Calculations on Cr5Ga (Cmmm, No. 65) with r2SCAN yield a formation enthalpy of -0.05 eV atom⁻¹.